Computed values

G0W0 from r2SCAN predicts that Ba4B11O20F [Cmc21] (at the r²SCAN equilibrium geometry) has a calculated minimum direct energy gap of 8.02 eV.
GGA-PBE predicts that Ba4Ru3O10 [Cmce] has a calculated minimum direct energy gap of 0.19 eV.